We ran SevenNet-l3i5+D3(BJ) (machine-learned potential) on indium gallium sulfide (InGaS3) (space group Cmc2_1) (under biaxial strain of -1.2% in the (010) plane) and found that its atomic volume is 21.9 Å^3/atom.